{"compound": "fluorite-type NbH2", "method": "DFT (PBEsol)", "density of states within about 0.4 eV of the Fermi level [states/eV per atom]": 0.355}
{"compound": "orthorhombic TaNbP2", "space_group": "Imm2", "system": "substitutional arsenic impurity at the phosphorus site (AsP), with 12.5% arsenic", "method": "DFT (PBE)", "density of states within about 0.4 eV of the Fermi level [states/eV per atom]": 0.244}
{"compound": "rhombohedral ZrNb3C4", "space_group": "R-3m", "system": "neutral niobium monovacancy (VNb) (site 2 of 2), calculated in a cell of 32 atoms", "method": "DFT (PBEsol)", "density of states within about 0.4 eV of the Fermi level [states/eV per atom]": 0.290}
{"compound": "Sn2Pb3Ge5", "space_group": "R3m", "system": "Bi substituting for Sn (site 1 of 2), 25% Bi", "method": "r2SCAN meta-GGA", "density of states within about 0.4 eV of the Fermi level [states/eV per atom]": 0.172}
{"compound": "TaMo3S6Se2", "space_group": "Pm", "method": "GFN1-xTB (tight binding)", "remark": "doubtful: the average over energy may be far from the value at the Fermi level itself, and can even change the other way", "density of states within about 0.4 eV of the Fermi level [states/eV per atom]": 0.275}
{"compound": "Heusler TiAlRu2", "system": "substitutional niobium impurity at the aluminum site (NbAl), with 25% niobium", "method": "r2SCAN+rVV10", "remark": "doubtful", "density of states within about 0.4 eV of the Fermi level [states/eV per atom]": 0.393}
{"compound": "LaRuSi", "space_group": "P4/nmm", "system": "Ni substituting for Ru, 1 in 8", "method": "DFT (PBE)", "density of states within about 0.4 eV of the Fermi level [states/eV per atom]": 0.613}
{"compound": "tetragonal NiCu2Zn", "space_group": "P4/mmm", "system": "neutral copper on the zinc site (CuZn), (001)-oriented, in-plane biaxial strain of -1.6%, supercell size 32 atoms", "method": "RPBE", "density of states within about 0.4 eV of the Fermi level [states/eV per atom]": 0.299}